ScZr4TiSi4 in P4/m | PBEsol | density of electronic states g(E) within roughly 0.2 eV on either side of the Fermi level 0.976 states/eV per atom | VRH shear modulus G 89.89 GPa | isotropic Young's modulus in the Voigt–Reuss–Hill (VRH) scheme 221.1 GPa | C<sub>11</sub> 252.4 GPa | C<sub>12</sub> 74.31 GPa | C<sub>13</sub> 94.25 GPa
Mo<sub>2</sub>RuNi in P4/mmm, No. 123 | LDA | density of electronic states g(E) within roughly 0.2 eV on either side of the Fermi level 0.647 states/eV per atom | average v<sub>F</sub> 4.995 10⁵ m/s
Ti<sub>5</sub>Sn in Cmmm, No. 65 | HSE06 | density of electronic states g(E) within roughly 0.2 eV on either side of the Fermi level 0.673 states/eV per atom
Ba2CaRuO6 in I4/m | PBEsol+SOC (remark: not the ground state) | density of electronic states g(E) within roughly 0.2 eV on either side of the Fermi level 0.533 states/eV per atom | maximum local spin moment 1.144 μB | maximum absolute site-resolved orbital moment m<sub>orb</sub> 0.064 μB
MgZr<sub>3</sub>Cu<sub>2</sub>NiAl<sub>2</sub> in Amm2, No. 38 | HSE06 | density of electronic states g(E) within roughly 0.2 eV on either side of the Fermi level 0.331 states/eV per atom
SrMgZnGa<sub>2</sub> in I-4m2, No. 119 | optB88-vdW | density of electronic states g(E) within roughly 0.2 eV on either side of the Fermi level 0.425 states/eV per atom | VRH shear modulus G 32.92 GPa | isotropic Young's modulus in the Voigt–Reuss–Hill (VRH) scheme 80.74 GPa | C<sub>11</sub> 89.18 GPa | C<sub>12</sub> 23.87 GPa | C<sub>13</sub> 32.70 GPa
HfTiMnAu in P4mm, No. 99, lattice parameters set to HfTiMnNi values | WC | density of electronic states g(E) within roughly 0.2 eV on either side of the Fermi level 0.748 states/eV per atom | average v<sub>F</sub> 3.603 10⁵ m/s
TaW3 in P4/mmm | AM05+SOC | density of electronic states g(E) within roughly 0.2 eV on either side of the Fermi level 0.357 states/eV per atom | average v<sub>F</sub> 7.701 10⁵ m/s